We ran Stillinger-Weber (force field) on ordered CdS0.75Se0.25 (Pmm2, #25) ((001) biaxial strain, ε_∥ = +1.6%, ε_⊥ = 0) and found that its strain energy is 5.549 meV per atom and its half-trace of the in-plane stress tensor (compression negative) is 2.114 GPa. When CrTiPb2O6 (P4/mmm, #123) is calculated with WC, the heat of formation is -2.09 eV/atom. When Zn4S3O (P3m1) (+1% biaxial strain in the (0001) plane) is calculated with DFT-PBEsol, the strain energy is 1.176 meV per atom and the half-trace of the in-plane stress tensor (compression negative) is 1.485 GPa. We ran MACE-MPA-0 (machine-learned potential) on Y3TiO6 (P-62m) (+2.25% biaxial strain in the (0001) plane) and found that its strain energy is 6.490 meV per atom and its half-trace of the in-plane stress tensor (compression negative) is 2.521 GPa. We ran DFT-HSE06 on BiSb3Se3Te3 (R3m, #160) (remark: doubtful: the step to a band edge, which was taken from another method's bands, may not hold here) and found that its calculated VBM–CBM gap is 0.29 eV. When VMoW2S8 (Pmm2, #25) (under biaxial strain of -1% in the (010) plane) is calculated with GFN1-xTB (tight binding), the DOS near E_F (about ±0.4 eV) is 0.368 states/eV per atom, the strain energy is 1.748 meV per atom and the half-trace of the in-plane stress tensor (compression negative) is -1.877 GPa. We ran r²SCAN+D3(BJ) on ordered GaSe0.75S0.25 (P3m1, #156) and found that its average electron effective mass is 0.23 m_e. We ran MACE-MPA-0 (machine-learned potential) on ordered PbHf0.5Ti0.5O3 (R3m, #160) and found that its mean atomic volume is 13.7 Å³/atom.